Computed values

Within transition-state theory on r2SCAN+rVV10, the reaction Ru(tmm)(CO)3 → Ru(tmm)(CO)2* + CO (Ru(tmm)(CO)3 = tricarbonyl(trimethylenemethane)ruthenium) at a full inhibitor layer of (dimethylamino)trimethylsilane (bound by SiMe3(NMe2) + H* → SiC3H9* + C2H7N; 3.1 per nm²) on hydroxylated monoclinic HfO2(-111) surface with 2.3 terminal and 2.3 bridging OH groups per nm² (1.31 nm² cell, gas at 10 Pa) (remark: not checked against measurements; from a constrained structure, not a true saddle; the final products' energy is unknown; with estimated vibrations) is found to have a common logarithm of the net per-site reaction rate in s⁻¹ at 150 °C, competition from other reactions ignored of -54.1, a common logarithm of the net per-site reaction rate in s⁻¹ at 250 °C, competition from other reactions ignored of -43.9 and a common logarithm of the net per-site reaction rate in s⁻¹ at 350 °C, competition from other reactions ignored of -37.0.
Within optB88-vdW//r2SCAN+rVV10, the reaction MoO2(acac)2 → C10H13MoO6* + H* (by C-H scission, on the surface's metal atoms; MoO2(acac)2 = bis(acetylacetonato)dioxomolybdenum) at a full inhibitor layer of butanethiol (bound by BuSH → C4H9S* + ½ H2; 5.6 per nm²) on bare TiN(100) (1.78 nm² cell) (remark: not checked against measurements; from a constrained structure, not a true saddle; the reference layer relaxed to a lower form) is found to have a transition-state energy relative to the separated reactants of 3.46 eV and an inhibitor-induced shift in transition-state energy (inhibited minus uninhibited surface, each at its best site) of 7.29 eV.